Pd9AlIn2 (space group Immm, No. 71), (001) biaxial strain, ε = +2.4% by hybrid DFT (HSE06) => density of states within about 0.4 eV of the Fermi energy 0.290 states/eV per atom, elastic strain energy 8.041 meV/atom, mean in-plane stress σ∥ (positive = tensile) 3.061 GPa
Ag4ICl3 (space group Pm-3m, No. 221) by DFT-PBEsol => B0 54 GPa
Ti6PdSn (space group Pm-3, No. 200) by rVV10 => average volume per atom 17.2 A^3/atom
CdPb4S5 (space group Immm, No. 71) by DFT-PBEsol => formation energy from the elements -0.55 eV atom⁻¹